We ran r²SCAN on substitutional Ru on the Co sublattice at the Σ9 (221)[1-10] symmetric tilt boundary in fluorite CoSi2 (number of solute atoms per unit GB area = 2.36 nm⁻²) and found that its minimum Ru-Si distance is 2.34 angstrom, its minimum Ru-Co distance is 2.73 angstrom, its net Bader charge of the Ru solute atom is -1.21 e and its GB expansion along the plane normal, referenced to the clean GB is 0.04 angstrom.